Calculated properties

PET-MAD-S 1.6 (machine-learned potential) run on ZnCdSe2 (P3m1, No. 156) finished: lowest optical phonon frequency at Γ (imaginary shown as negative) = 43.79 cm⁻¹
GGA-PBE run on NbTa3Si4 (Pmm2) finished: density = 9.669 g/cm3, mean NN distance = 2.668 Å, a-axis length = 3.257 Å, lattice parameter b = 8.006 Å, unit-cell parameter c = 4.927 Å, mean bond length between the Nb site and its 10 nearest neighbours = 2.783 Å
PW91 run on RuSi2 (Fm-3m, No. 225), on the lattice of CoSi2 finished: DOS at the Fermi level = 0.703 states/eV per atom
GGA-PBE run on Nb3Hf (P2/m, No. 10) finished: DOS within ~0.2 eV of EF = 1.409 states/eV per atom
SCAN run on SnAlAg2 (P-6m2, No. 187) finished: average electron speed at the Fermi level = 11.60 10⁵ m/s
r2SCAN meta-GGA run on Si3CO8 (C2, No. 5) (remark: doubtful: it includes the strain energy of another functional's geometry) finished: formation enthalpy = -2.5 eV atom⁻¹
RPBE run on Pb2HfSnO6 (P4mm) finished: computed electronic band gap = 2.5 eV
GGA-PBEsol run on Ti3HfN4 (C2/m, No. 12), -1.2% biaxial strain in the (100) plane finished: a-axis length = 10.13 Å, lattice parameter b = 3.003 Å, unit-cell parameter c = 10.38 Å, density = 8.068 g/cm3, mean NN distance = 2.089 Å, distance from hafnium to the closest atom in its first coordination shell = 2.151 Å
EAM (force field) run on Al2Cu2Ni (R3m, No. 160) (remark: doubtful: it relaxed to a cell whose proportions differ from the given one's by over 8%) finished: incompressibility = 79 GPa
DFT-LDA run on TaReS2Se2 (P3m1) (remark: doubtful: it includes the strain energy of another functional's geometry) finished: formation enthalpy = -0.7 eV atom⁻¹
SevenNet-0 (machine-learned potential) run on Al3TaTi2 (Pmmm, No. 47), +2% biaxial strain in the (100) plane finished: E_strain = 4.307 meV atom⁻¹, average in-plane normal stress (+ tensile, − compressive) = 2.127 GPa
RPBE run on PbGe2Si2 (R3m, No. 160), at 1 GPa finished: DOS within ~0.2 eV of EF = 0.080 states/eV per atom
GGA-PBE run on GaS, free-standing 2D crystal (remark: without LO-TO splitting) finished: highest Γ-point phonon frequency = 358 cm⁻¹
PET-OMat-S (machine-learned potential) run on In8N5P3 (P3m1, No. 156) finished: C44 = 31.94 GPa, polycrystalline Poisson's ratio ν (Hill average) = 0.313, empirically predicted hardness HV = 5.432 GPa, vL (polycrystal) = 4.801 km/s, S-wave velocity of the polycrystalline material = 2.504 km/s, Debye temperature from elastic constants = 309.6 K
GLLB-SC run on TiSrO3 (P4/mbm, No. 127), +0.8% biaxial strain in the (110) plane finished: computed minimum vertical band gap = 3.942 eV [expt.: unstrained TiSrO3 (cubic perovskite): smallest direct gap = 3.75 eV (Γ-Γ)]
GGA-PBEsol run on VNiSi (F-43m), +3% biaxial strain in the (111) plane (remark: doubtful) finished: E_strain = 23.21 meV atom⁻¹